surface reaction CH3CH(CH3)NC(CH3)(O)NC(CH3)CH3_ads → CH3CH(CH3)NC(CH3)O_ads + CH3C(CH3)N_ads over Co(0001) | rev-vdW-DF2 (remark: not checked against measurements) | reaction energy with each species adsorbed separately -1.86 eV
Mo(110) with its terrace covered by 0.9 Br per nm², etch step *MoBr3 + *Br → MoBr4(g) (the Mo is an adatom, and takes Br from the terrace), periodic surface cell, 1.12 nm² in area | rev-vdW-DF2//r2SCAN+rVV10 (remark: not checked against measurements; the initial surface has a lower form; the open-shell product is less sure) | ΔE_rxn (to separated products) 6.54 eV
reaction AlCpI* → Al(Cp)* + I* on Al-terminated γ-TiAl(110) | r2SCAN+rVV10//rev-vdW-DF2 (remark: this method puts whole depositions too far uphill; the slab's lower magnetic state isn't used) | reaction energy with each species adsorbed separately 0.03 eV
cleavage of nitrogen from surface-bound CH3N, with CH3 and N both staying adsorbed, on TaSi2(10-12) terminated by silicon | RPBE//rev-vdW-DF2 (remark: not checked against measurements; the surface itself rearranges) | reaction energy with each species adsorbed separately -0.27 eV
clean (111) surface of copper, reaction Ta(NMe2)5 → C10H29N5Ta* + H* (by C-H scission; Ta(NMe2)5 = pentakis(dimethylamido)tantalum) at a full inhibitor layer of acetylacetone (enol) (bound by Hacac → C5H7O2* + ½ H2; 2.7 per nm²), 1.48 nm² of surface per supercell | r2SCAN+rVV10 (remark: not checked against measurements; a product has no bond to the surface, and might desorb; the inhibitors move aside, over an unknown barrier) | E(adsorbed products) − E(separated reactants) 0.17 eV
Ni(acac)2 → Ni(acac) + acac (all species adsorbed on Ni(111)), acac: acetylacetonate | r2SCAN+rVV10//rev-vdW-DF2 (remark: this method puts whole depositions too far uphill; its magnetic state may differ from rev-vdW-DF2's) | reaction energy with each species adsorbed separately 0.21 eV
hydroxyl-covered wurtzite ZnO(0001) (bridging OH coverage 5.6 nm⁻²), reaction Hf(NMe2)4 → Hf(NMe2)3* + NMe2* (with further changes of bonds; Hf(NMe2)4 = tetrakis(dimethylamido)hafnium), 1.08 nm² of surface per supercell | optB88-vdW//r2SCAN+rVV10 (remark: not checked against measurements; other bonds change too; the polar slab has an unscreened field) | reaction energy with the products still adsorbed and the surface annealed, referenced to the separated reactants -3.96 eV
elementary step SiClN(C(CH3)(NCH3))(CH3)* → SiN(C(CH3)(NCH3))(CH3)* + Cl* on CsCl-structured RuSi(110) with mixed Ru/Si termination | r2SCAN+rVV10//rev-vdW-DF2 (remark: not checked against measurements) | reaction energy with each species adsorbed separately 0.94 eV
unpassivated, adsorbate-free Si(001) surface, 2×1, reaction As (adatom) + Si (top layer) → As (top layer) + Si (adatom) (an adatom's exchange into the top layer), slab model with a 2.36 nm² lateral cell | RPBE//r2SCAN+rVV10 (remark: not checked against measurements; a bare dimer is flat rather than buckled in some state) | energy of the products relative to the reactants 0.00 eV
bond-scission step acac(ad) → CH3C(O)CHC(CH2)O(ad) + H(ad) on the Ru(10-11) facet, acac: acetylacetonate | rev-vdW-DF2 (remark: not checked against measurements) | reaction energy with each species adsorbed separately -0.56 eV
the reaction NH2N* → NHN* + H* on Ir(211) | r2SCAN+rVV10//rev-vdW-DF2 (remark: not checked against measurements) | reaction energy with each species adsorbed separately -0.43 eV
clean (001) surface of C54-TiSi2, reaction MoO2Cl2 → MoO2Cl* + Cl* at a full inhibitor layer of pyridine (bound by pyridine → C5H4N* + H*; 3.8 per nm²), less one molecule per cell,, 1.57 nm² of surface per supercell | r2SCAN+rVV10 (remark: not checked against measurements; other bonds change too; the slab has a lower form) | E(adsorbed products) − E(separated reactants) -4.78 eV
Si0.5Ge0.5(100)-2×1 capped with one F per dimer atom, etch step (*Ge)(*Si)SiF2 + F(g) → (*Ge)SiF3 + *Si• (F• breaking the Si-Si back bond; once the site has reacted with 1 F2), site where one silicon atom initially binds F, F, Si and Ge at 1.59, 1.59, 2.34 and 2.38 Å respectively, in-plane cell area 1.22 nm² | RPBE//r2SCAN+rVV10 (remark: not checked against measurements; one random arrangement of the alloy; the path was followed in a higher electronic state) | E(product) − E(separated reactants) -3.65 eV
amorphous Ta2O5 surface with an OH density of 4.7 nm⁻², reaction MoCl5 → MoCl4* + Cl* at a full inhibitor layer of (dimethylamino)trimethylsilane (bound by SiMe3(NMe2) + H* → SiC3H9* + C2H7N; 3.9 per nm²), less one molecule per cell,, 1.27 nm² of surface per supercell | rev-vdW-DF2//r2SCAN+rVV10 (remark: not checked against measurements; a product has no bond to the surface, and might desorb; one patch of a glass that a learned potential made; the slab has a lower form) | E(adsorbed products) − E(separated reactants) -1.01 eV
cleavage of hydrogen from surface-bound Si2H6, with SiH3SiH2 and H both staying adsorbed, on Mo3Si(110) terminated by silicon | rev-vdW-DF2 (remark: not checked against measurements; an adsorbate has partly split) | reaction energy with each species adsorbed separately -0.41 eV
the reaction Al(CH3CH(CH2)CH3)2Cl* → Al(CH3CH(CH2)CH3)Cl* + CH3CH(CH2)CH3* on Al/Rh-terminated RhAl(110) | rev-vdW-DF2 (remark: this method puts whole depositions too far uphill; an adsorbate has partly split) | reaction energy with each species adsorbed separately -0.01 eV